Calculated properties

SiGe3O8 in C2, +1% uniaxial strain along [010] by DFT (PBEsol) → electron band mass 0.50 mₑ
tetragonal YNbO4 in No. 115 by DFT (PBEsol) (remark: doubtful) → electron band mass 0.60 mₑ
rhombohedral ordered TiPtGe0.5Si0.5 in No. 160, (11-20)-plane biaxial strain: -1% by PW91 (remark: doubtful) → electron band mass 0.53 mₑ
laffittite (AgHgAsS3), (001)-plane biaxial strain: +0.5% by PBE+D3(BJ) → electron band mass 0.51 mₑ
GaAl4P5 in R3m by r2SCAN meta-GGA → electron band mass 0.33 mₑ
Ge5SnN8 in R-3m by DFT (PBEsol) → electron band mass 0.18 mₑ
scheelite-type NaReO4, cell parameters taken from AgReO4 by r2SCAN meta-GGA → electron band mass 3.02 mₑ
cubic Li6MgCl8 in No. 225 by PBE+D4 → electron band mass 0.43 mₑ
AlBi2FeO6 in R3, on the lattice of ScBi2FeO6 by DFT (PBEsol) (remark: doubtful) → electron band mass 5.96 mₑ
trigonal Sc2Ge2Te5 in No. 164, +1% uniaxial strain parallel to [11-20] by rev-vdW-DF2 (remark: doubtful) → electron band mass 0.46 mₑ
monoclinic ZrPtS4 in No. 10 by DFT (PBE) → electron band mass 0.46 mₑ
trigonal ordered Mg0.5Zn0.5Se in No. 156 by r2SCAN meta-GGA → electron band mass 0.16 mₑ
orthorhombic ordered SrHf0.5Ti0.5O3 in No. 38, (001)-plane biaxial strain: +0.75% by DFT (PBE) → electron band mass 1.99 mₑ
monoclinic ordered SnS0.6Se1.4 in No. 8, (010)-plane biaxial strain: +1.6% by PBE+D3(BJ) (remark: doubtful: the k-points may have missed a band edge, or a crossing of bands) → electron band mass 0.32 mₑ
trigonal ordered Ga0.5Al0.5As0.5Sb0.5 in No. 156 by MS2 → electron band mass 0.17 mₑ
karrooite (MgTi2O5), (100)-plane biaxial strain: -2% by DFT (PBEsol) (remark: doubtful) → electron band mass 1.77 mₑ